Simulation summary

CaSn₂S₅ [Pmmn], two-dimensional (2D) nanosheet, 2 layers
functional: rVV10
calculated smallest direct gap: 1.066 eV

As₂Te₂S [C2/m]
functional: r2SCAN+D4
remark: doubtful: the gap is so narrow that the bands may be inverted
mean electron effective mass: 0.21 electron masses

(112̄0) Cs₂PdTeO₆ surface [P3̄m1], 12.8 Å film
functional: HSE12s
calculated band gap: 3.69 eV

(100) TiMo₂Al₂ surface [P4/mbm], 13.5 Å film
functional: r2SCAN
density of states within about 0.2 eV of the Fermi level: 0.570 states/eV per atom

ordered Si₀.₅Ge₀.₃Sn₀.₂ [Imm2], neutral Si vacancy (site 1 of 5), 30-atom cell, from the pure elements
functional: rMS-RPBEl
remark: doubtful: it includes the strain energy of another functional's geometry
formation energy: 1.64 eV

CuSn₂Sb₃ [Cc], Ga dopant on a Sn site (site 2 of 2), 1 in 12
functional: LDA
remark: doubtful: it includes the strain energy of another functional's geometry
substitution energy: -0.33 eV

Ta₃V₂Si [Cmmm]
functional: PET-OMat-S (machine-learned potential)
volume: 15.7 Å³ per atom

BaTiAs₂O₈ [C2/m], neutral Ti on the As site, 36-atom cell
functional: r2SCAN
calculated widest gap near the Fermi level: 3.307 eV
calculated gap between filled and empty levels: 0.000 eV

ScInTe₃ [Cc], Mn dopant on a Sc site, 1 in 6
functional: HSE06
remark: doubtful: the moment doesn't fit the electron count, so bands are partly filled on this k-mesh
calculated widest gap near the Fermi level: 1.009 eV
calculated gap between filled and empty levels: 0.000 eV
net spin moment of the cell: 4.25 μB
largest spin moment on one atom: 4.512 μB

KMgAgSe₂ [Cmme]
functional: HSE06
calculated widest gap near the Fermi level: 2.686 eV
calculated gap between filled and empty levels: 2.686 eV

ScPd₂Ni [P4/mmm]
functional: MACE-MPA-0 (machine-learned potential)
formation energy: -0.68 eV per atom

Ti₂Ni₃ [C2/m]
functional: r2SCAN
volume: 12.5 Å³ per atom